Crystal & Symmetry & Method & Remark & Energy of mixing from Fe5Pt4 and Ni5Pt4 in the I4/mmm structure [meV/atom] \\
\hline
Pt$_{4}$Ni$_{4}$Fe & I4/mmm, #139 & r2SCAN & doubtful: it includes the strain energy of another functional's geometry & -73.39 \\